First-principles data

Within DFT-PBEsol, TbMn6Ge6 in P6/mmm is found to have an electron-phonon resistivity at 300 K of 72 micro-ohm cm.
Within DFT-r2SCAN, BiScIrO6 in P-31c is found to have a first moment of the normalized bismuth partial phonon density of states of 83 cm-1, a first moment of the normalized scandium partial phonon density of states of 259 cm-1, a first moment of the normalized iridium partial phonon density of states of 192 cm-1 and a first moment of the normalized oxygen partial phonon density of states of 411 cm-1.
Valence-band holes in ZnSe in Fm-3m was studied in r²SCAN with spin–orbit coupling (remark: The undoped crystal's own electrons and holes change the coefficient by 10 μV/K or more up to 10²¹ per cm³ at 300 K, up to 10²¹ at 600 K and up to 10²¹ at 900 K, and the second set's often at heavier doping and lower temperature too. Those values hang on the overlap, and on giving electrons and holes the same relaxation time. r2SCAN can close a real gap. HSE06 gives these bands no gap), where its peak thermoelectric power factor per relaxation time at 300 K equals 40 ×10¹⁰ W/(m K² s), its peak thermoelectric power factor per relaxation time at 600 K equals 77 ×10¹⁰ W/(m K² s) and its peak thermoelectric power factor per relaxation time at 900 K equals 90 ×10¹⁰ W/(m K² s).
ordered BaTe0.5S0.5 in R-3m (temperature: 600 K) was studied in r²SCAN+rVV10, where its phononic part of the thermal conductivity equals 1.7 W/mK, its phonon thermal conductivity of the isotopically pure crystal equals 1.7 W/mK, its polycrystalline lattice thermal conductivity (100 nm grain size) equals 1.3 W/mK, its phonon thermal diffusivity equals 1.5 mm²/s, its volumetric heat capacity at constant volume equals 1.10 MJ/(m³ K) and its mode-heat-capacity-weighted average anharmonic linewidth as a percentage of frequency equals 4.7.
N-type carriers in Ga2Se5 in I4/m was studied in r²SCAN with spin–orbit coupling, where its Seebeck coefficient (1e+18 cm⁻³ doping, 300 K) equals -533 μV K⁻¹, its Seebeck coefficient (1e+19 cm⁻³ doping, 300 K) equals -340 μV K⁻¹, its Seebeck coefficient (1e+20 cm⁻³ doping, 300 K) equals -177 μV K⁻¹ and its Seebeck coefficient (1e+21 cm⁻³ doping, 300 K) equals -58 μV K⁻¹.
Within HSE06 with spin–orbit coupling, holes in SrLaAlS4 in P21/m is found to have a Seebeck coefficient (1e+18 cm⁻³ doping, 600 K) of 630 μV K⁻¹, a Seebeck coefficient (1e+19 cm⁻³ doping, 600 K) of 432 μV K⁻¹, a Seebeck coefficient (1e+20 cm⁻³ doping, 600 K) of 238 μV K⁻¹ and a Seebeck coefficient (1e+21 cm⁻³ doping, 600 K) of 64 μV K⁻¹.
Within DFT-r2SCAN, CsSbO(OH)4 in P-1 is found to have a wavenumber of the most intense infrared band of 3374 cm-1, an I_IR of the strongest band of 2715 km/mol, an infrared intensity sum of 8688 km/mol and a frequency of the highest polar LO mode of 3700 cm-1.
LaTiSbO6 in P312 was studied in DFT-r2SCAN, where its stiffness matrix element C11 equals 267 GPa, its stiffness matrix element C12 equals 133 GPa, its stiffness matrix element C13 equals 96.0 GPa, its stiffness matrix element C33 equals 172 GPa, its stiffness matrix element C44 equals 56.3 GPa and its stiffness matrix element C15 equals 25.3 GPa.
Bi3InSe6 in R3m (temperature: 300 K) was studied in r²SCAN+rVV10, where its 50% thermal conductivity accumulation frequency equals 28 cm-1 and its 90% thermal conductivity accumulation frequency equals 94 cm-1.
Within r²SCAN with spin–orbit coupling, holes in Mg3WN4 in Pmn21 is found to have a peak thermoelectric power factor per relaxation time at 300 K of 19 ×10¹⁰ W/(m K² s), a peak thermoelectric power factor per relaxation time at 600 K of 33 ×10¹⁰ W/(m K² s) and a peak thermoelectric power factor per relaxation time at 900 K of 38 ×10¹⁰ W/(m K² s).
Ag2HgSnSeS3 in Cm was studied in r²SCAN+rVV10, where its theoretical band gap equals 0.2 eV.
CaCu2O4 in I4_1/a (temperature: 300 K) was studied in DFT-r2SCAN, where its median MFP of heat-carrying phonons equals 60 nm, its thermal-conductivity-weighted median phonon group velocity equals 3.6 km s⁻¹ and its median lifetime of the phonons responsible for heat conduction equals 16 ps.